Simulation summary

Crystal & Symmetry & Case & Functional & Result \\
\hline
GeSb2Se4 & R-3m, rhombohedral & (10-11) slab, 3.5 Å slab & LDA & work function 4.89 eV \\
LiAg3O2 & Ibam & neutral Li vacancy, 24-atom cell, from the pure elements & PBEsol & formation energy 3.49 eV \\
CeCuBi & F-43m, cubic & - & MACE-MPA-0 (machine-learned potential) & volume 25.5 Å³ per atom \\
ThFe2CSi & Cmcm & (100) surface, 3.9 Å film & r2SCAN+rVV10 & density of states within about 0.2 eV of the Fermi level 0.775 states/eV per atom \\